crystal	case	method	remark	result
bare W(110) surface	reaction MoCl5 → MoCl4* + Cl* at a full inhibitor layer of (3-aminopropyl)triethoxysilane (bound by APTES → SiC7H18NO2* + C2H5O*; 1.3 per nm²), 1.48 nm² slab cell, gas phase at 10 Pa	transition-state theory on optB88-vdW//r2SCAN+rVV10	not checked against measurements; from a constrained structure, not a true saddle; other bonds change too; the reference layer relaxed to a lower form; with estimated vibrations	log10 of the rate constant of the reverse reaction in s⁻¹ at 400 °C 10.9
OH-terminated disordered RuO2 layer on Ru(0001) at 3.8 OH/nm², modelling native ruthenium oxide	reaction C3H9OSi* + H2O → C3H10OSi + OH* at a full inhibitor layer of (dimethylamino)trimethylsilane (bound by SiMe3(NMe2) + H* → SiC3H9* + C2H7N; 2.5 per nm²), 1.57 nm² slab cell, gas phase at 10 Pa	transition-state theory on optB88-vdW//r2SCAN+rVV10	r2SCAN+rVV10 missed its lab check on layers' densities and losses; a higher saddle may lie on the way; a structure isn't fully relaxed; its electronic state is in doubt; one patch of a glass that a learned potential made	log10 of the rate constant of the reverse reaction in s⁻¹ at 250 °C 12.5
amorphous HfO2 with 6.7 OH·nm⁻² following the surface reaction O-H* + Ru(dmpd)2 → O-Ru(dmpd)* + Hdmpd	reaction Ru(dmpd)* + H2 → RuH* + Hdmpd, 1.19 nm² periodic slab model	ωB97M-V//r2SCAN+rVV10	not checked against measurements; a structure isn't fully relaxed; one patch of a glass that a learned potential made; the precursor's own reaction is doubtful; the reference surface relaxed to a lower form	overall reaction energy, separated reactants to separated products 3.04 eV; ΔE_des (gaseous product) 3.22 eV
(101)-oriented α-cristobalite SiO2 with single ≡Si–OH groups at a surface concentration of 4.9 nm⁻²	bis(cyclopentadienyl)ruthenium adsorbed, 1.63 nm² periodic slab model	r2SCAN+rVV10	not checked against measurements	adsorption energy for molecular (undissociated) adsorption, negative if favorable -0.84 eV
clean (110)-oriented NiAl surface	reaction HfCp(NMe2)3 → Hf(C5H5)(NMe2)2* + NMe2* (HfCp(NMe2)3 = (cyclopentadienyl)tris(dimethylamido)hafnium), 0.92 nm² slab cell, gas phase at 10 Pa	transition-state theory on optB88-vdW//r2SCAN+rVV10	r2SCAN+rVV10 missed its lab check on sticking probabilities; crowded by its periodic images; the saddle may be that of another motion	log10 k_fwd (k_fwd in s⁻¹, adsorbed reactant) at 250 °C 8.0
bare Ru(0001) surface	bis(ethylcyclopentadienyl)ruthenium adsorbed on a full inhibitor layer of benzenethiol (bound by PhSH → C6H5S* + ½ H2; 1.9 per nm²), less one molecule per cell,, 1.57 nm² periodic slab model	optB88-vdW//r2SCAN+rVV10	not checked against measurements; the inhibitors move aside, over an unknown barrier	adsorption energy for molecular (undissociated) adsorption, negative if favorable -1.84 eV
amorphous MoO3 with 4.1 OH per nm² (a model of molybdenum's native oxide), carrying the product of O-H* + Ru(dmpd)2 → O-Ru(dmpd)* + Hdmpd	reaction Ru(dmpd)* + H2 → RuH* + Hdmpd, 1.46 nm² periodic slab model	r2SCAN+rVV10	its electronic state is in doubt; one patch of a glass that a learned potential made; the precursor's own reaction is doubtful	newly formed Ru-H bond length in the product 1.57 Å
bare TiN(100)	reaction MoO2(acac)2 → MoO2(acac)* + acac* (MoO2(acac)2 = bis(acetylacetonato)dioxomolybdenum), 1.78 nm² cell	RPBE//r2SCAN+rVV10	not checked against measurements	reaction energy from the separated reactants to the adsorbed products -1.43 eV